DFT results

compound	space group	functional	cell volume per atom [Å³/atom]
CInNbV	No. 164	DFT (PBEsol)	14.3
GeSnZr4	No. 74	PET-OMat-S (machine-learned potential)	21.7